Computed values

With r²SCANh, we obtain for Ti₁₅WO₃₂ [Fmmm] (no spin) a calculated band gap of 0.50 eV.